When Ca₆HfO₈ (Fm3̄m, No. 225) is calculated with HSE06, the formation energy is -3.15 eV per atom. When Zn2AsBr (I-42d) is calculated with SevenNet-0 (machine-learned potential), the formation energy is -0.42 eV per atom. We ran LDA on Zn₇Al (Fm3̄m, No. 225) and found that its formation energy is 0.03 eV per atom. We ran LDA on ZrAlGe (P6̄2m, No. 189) (remark: doubtful: it includes the strain energy of another functional's geometry) and found that its formation energy is -0.53 eV per atom.